Calculated properties

[LAK on r2SCAN geometries] amorphous mixed oxide of indium, gallium and zinc in the atomic proportions 1:3:6, O atom (bonded to 2 Ga and 2 Zn; 3.52 Å from the defect) at an O vacancy holding two H (charge +2; as one H on metal and a hydroxyl; the missing O was bonded to 1 Ga and 3 Zn; nearest metals Ga at 1.6 Å, Zn at 2.1 Å, Zn at 2.1 Å, Zn at 2.6 Å and In at 3.4 Å) (remark: such values missed their lab check; a learned potential made the glass): quadrupole coupling C_Q of ¹⁷O = -2.17 MHz
[LAK on r2SCAN geometries] amorphous Ga-Zn oxide (Ga:Zn = 1:5), O atom (bonded to 4 Zn at 1.87 to 2.02 Å) (the higher in coupling of 2 such), defect-free, quenched sample 6 (remark: such values missed their lab check; a learned potential made the glass): quadrupole coupling C_Q of ¹⁷O = 2.31 MHz